Computed values

Compound & Space group & Case & Functional & Remark & Result \\
\hline
Fe5Co2 & R-3m & (11-20) surface & RPBE & - & N adsorption energy (RPBE) -0.59 eV \\
YIn$_2$ & I4$_1$/amd, no. 141 & - & RPBE & −1.15 eV on another face & N adsorption energy (RPBE) -0.47 eV \\
ThZrBi (001) surface & I4/mmm, no. 139 & - & RPBE & - & N adsorption energy (RPBE) -1.60 eV \\
MnNi2 & I41/amd & (001) surface, slab: large & RPBE & - & N adsorption energy (RPBE) -0.82 eV \\
La$_4$GeTe$_3$ & Cmmm, no. 65 & - & RPBE & - & N adsorption energy (RPBE) -0.57 eV \\
Y$_3$Tl (100) surface & Pm$\bar{3}$m, no. 221 & - & RPBE & - & N adsorption energy (RPBE) -3.49 eV \\
Zr$_6$ZnIn$_5$ (010) surface & Cmmm, no. 65 & - & RPBE & - & N adsorption energy (RPBE) -1.57 eV \\
Ca$_{13}$Ir$_2$ & P$\bar{1}$, no. 2 & - & RPBE & −1.67 eV and −1.48 eV on other faces & N adsorption energy (RPBE) -1.33 eV \\
Nb$_3$Tc & P4/mmm, no. 123 & - & RPBE & - & N adsorption energy (RPBE) -1.65 eV \\
Tb$_2$SeS (01$\bar{1}$2) surface & R3m, no. 160 & - & RPBE & - & N adsorption energy (RPBE) -0.82 eV \\
Ti5Nb5Ge6 & Amm2 & (100) surface & RPBE & - & N adsorption energy (RPBE) -2.33 eV \\
TbDy & P-6m2 & (0001) surface & RPBE & - & N adsorption energy (RPBE) -2.59 eV \\
Th3SiBi2 & Fddd & (010) surface & RPBE & - & N adsorption energy (RPBE) -1.58 eV \\
Mg2Ni3P & R-3m & (01-12) surface & RPBE & - & N adsorption energy (RPBE) -0.06 eV; O adsorption energy (RPBE) -0.55 eV; nitrogen adsorption energy minus oxygen adsorption energy calculated with the RPBE functional 0.49 eV \\
ZrTiB$_2$ (001) surface & Amm2, no. 38 & - & RPBE & - & N adsorption energy (RPBE) -2.54 eV \\
TiNbB4 & P6/mmm & (10-12) surface & RPBE & - & N adsorption energy (RPBE) -0.96 eV \\
Zr$_4$CoBi$_2$ (110) surface & I4/mcm, no. 140 & - & RPBE & - & N adsorption energy (RPBE) -2.31 eV \\
La$_4$Ir$_2$Cl (0001) surface & R$\bar{3}$m, no. 166 & - & RPBE & - & N adsorption energy (RPBE) -0.63 eV \\
Nd4GeSe3 & I4/mmm & (100) surface & RPBE & - & N adsorption energy (RPBE) 0.17 eV \\
WPt & Fd-3m & (111) surface & RPBE & - & N adsorption energy (RPBE) -2.11 eV \\
Tm4PtGe3 & Pmm2 & (001) surface & RPBE & - & N adsorption energy (RPBE) -0.58 eV \\
Nd$_4$Ni$_3$Ga (001) surface & Pmm2, no. 25 & - & RPBE & - & N adsorption energy (RPBE) -0.90 eV \\
ThCo$_2$Ni$_3$ (010) surface & Cmmm, no. 65 & - & RPBE & - & N adsorption energy (RPBE) -1.18 eV \\
Hf$_3$BN$_2$ & Immm, no. 71 & - & RPBE & - & N adsorption energy (RPBE) -0.92 eV \\